DFT results

monoclinic HfO2, N_O–In_Hf pair, charge -1, spin 1/2, on the O site with 3 Hf at a mean 2.08 Å, about C1 symmetry, nucleus: Hf with 6 O at 2.04 to 2.23 Å and 1 N at 2.10 Å, 2.1 Å from the atom with the most spin by PBEsol on HSE06 geometries (remark: this charge is never the stable one; the isotropic part lacks core polarization) → ¹⁷⁷Hf Fermi contact hyperfine interaction -22.6 MHz, ¹⁷⁷Hf anisotropic hyperfine parameter b (A∥ = a + 2b) 0.90 MHz